First-principles data

We ran LDA on MoSeTe (space group P63mc) and found that its directional harmonic mean hole mass ⟨1/m_h*⟩⁻¹ is 0.945 mₑ.
We ran r²SCAN on GeTiO4 (space group Cmmm) and found that its directional harmonic mean hole mass ⟨1/m_h*⟩⁻¹ is 1.658 mₑ, its G_VRH is 133.6 GPa, its E_VRH is 338.3 GPa, its Poisson's ratio from the Hill-averaged bulk and shear moduli is 0.266 and its polycrystalline longitudinal sound velocity is 9.008 km/s.